Calculated properties

Q: What does r²SCAN+rVV10 give for N2H4 on the fully Si–Cl terminated Si(111) surface (coverage 0.87 × 10¹⁴ cm⁻², molecular state)?
A: The closest-contact distance between adsorbate H and surface Cl atoms not bonded to each other is 2.81 angstrom, the largest N-H bond length change upon adsorption is 0.002 angstrom and the maximum change in N–N bond length upon adsorption is -0.001 angstrom.